When the reaction SiMe3Cl → SiMe3* + Cl* (SiMe3Cl = chlorotrimethylsilane) on clean W(110) (1.13 nm² cell) is calculated with r2SCAN+rVV10, the Si–Cl separation at the saddle point for the bond that breaks is 2.48 Å and the minimum possible magnitude of the transition state's imaginary frequency is 164 cm⁻¹.
When the reaction Si-H* + SnCl4 → Si-Cl* + SnHCl3 on Si(100)-(2×1):H with one H per dimer atom (1.18 nm² cell) is calculated with r2SCAN+rVV10, the Si–Cl separation at the saddle point for the bond that forms is 2.62 Å, the Sn–H separation at the saddle point for the bond that forms is 1.87 Å, the Si–H separation at the saddle point for the bond that breaks is 1.69 Å, the Sn–Cl separation at the saddle point for the bond that breaks is 2.57 Å, the minimum possible magnitude of the transition state's imaginary frequency is 125 cm⁻¹ and the zero-point energy correction to the transition-state energy relative to the separated reactants is -0.02 eV.
When the etch step (*O)2SiF2 + HCl(g) → (*O)SiClF2 + *OH (HCl breaking the Si-O back bond) on a-SiO2 surface at a coverage of 4.1 F nm⁻² (at the Si that starts bonded to F at 1.56, F at 1.58, O at 1.60 and O at 1.61 Å, whose 1.61 Å bond breaks, 1.45 nm² cell) is calculated with r2SCAN+rVV10 (remark: one patch of a glass that a learned potential made; one site of one small amorphous model; the surface is metastable, as it has a lower form), the Si-Cl distance at the transition state (a bond that the reaction forms) is 2.42 Å, the O-H distance at the transition state (a bond that the reaction forms) is 1.10 Å, the chlorine–hydrogen separation in the transition state for the bond that breaks is 1.66 Å, the silicon–oxygen separation in the transition state for the bond that breaks is 1.77 Å and the TS imag. freq. (lower limit) is 308 cm⁻¹.
We ran r2SCAN+rVV10 on the reaction Si-H* + SiH2Cl2 → Si-Cl* + SiH3Cl on H/Si0.5Ge0.5(100)-(2×1) (two H per dimer, one on each atom) (1.22 nm² cell) (remark: one random arrangement of the alloy) and found that its Si–Cl separation at the saddle point for the bond that forms is 2.66 Å, its Si–H separation at the saddle point for the bond that forms is 1.59 Å, its Si–H separation at the saddle point for the bond that breaks is 1.68 Å and its minimum possible magnitude of the transition state's imaginary frequency is 127 cm⁻¹.
We ran r2SCAN+rVV10 on the etch step (*N)3SiF + HCl(g) → (*N)2SiClF + *NH (HCl breaking the Si-N back bond) on amorphous Si3N4 surface with 4.3 F/nm² and 4.3 NH/nm² (at the Si that starts bonded to F at 1.58, N at 1.73, N at 1.77 and N at 1.80 Å, whose 1.77 Å bond breaks, 1.16 nm² cell) (remark: one patch of a glass that a learned potential made; one site of one small amorphous model; the saddle covers only a later part of the step; the surface is metastable, as it has a lower form) and found that its Si-Cl distance at the transition state (a bond that the reaction forms) is 2.59 Å, its N-H distance at the transition state (a bond that the reaction forms) is 1.05 Å, its chlorine–hydrogen separation in the transition state for the bond that breaks is 2.08 Å and its silicon–nitrogen separation in the transition state for the bond that breaks is 1.91 Å.